First-principles data

With TPSS, we obtain for Mg3ZnTe4 in No. 215 (-2% (111) biaxial strain) a harmonic mean of the directional hole effective masses of 0.370 m_0, a strain energy E_s of 6.801 meV atom⁻¹ and a mean in-plane normal stress in the tension-positive convention of -1.413 GPa.
With PW91, we obtain for cubic PbZrO3 (remark: doubtful) a harmonic mean of the directional hole effective masses of 1.447 m_0.
With LAK, we obtain for zincospiroffite (Zn2Te3O8) (+1% (001) biaxial strain) (remark: doubtful) a harmonic mean of the directional hole effective masses of 4.238 m_0.
With r2SCAN meta-GGA, we obtain for rutile GeO2 (pressurized to 12 GPa) a harmonic mean of the directional hole effective masses of 1.254 m_0.
With vdW-DF-cx, we obtain for TaVNb2O10 in No. 8 (remark: doubtful: the cells may differ in a second way, such as a distortion that only some of them made, so their differences needn't come from the stated change) a harmonic mean of the directional hole effective masses of 2.494 m_0.
With DFT-LDA, we obtain for CuP2 in No. 14 (+1.6% uniaxial deformation along [010]) (remark: doubtful) a harmonic mean of the directional hole effective masses of 0.412 m_0.
Calculations on InGa2N3 in R3 (+1.2% biaxial strain in the (0001) plane) with DFT (PBE) yield a harmonic mean of the directional hole effective masses of 0.236 m_0, a strain energy E_s of 3.488 meV atom⁻¹ and a mean in-plane normal stress in the tension-positive convention of 3.624 GPa.
With DFT (PBE), we obtain for Mg3ZnO4 in No. 221 (+0.75% shear, axes [001] and [110]) (remark: doubtful) a harmonic mean of the directional hole effective masses of 0.817 m_0.